Computed values

Task: estimate the HSE06 result for orthorhombic SnPbGe₄ (Imm2).
Answer: bulk modulus 53 GPa